DFT results

trigonal LaYO3 (P3m1), neutral oxygen self-interstitial, 30-atom cell by PBEsol => greatest distance moved by any host atom 0.707 Å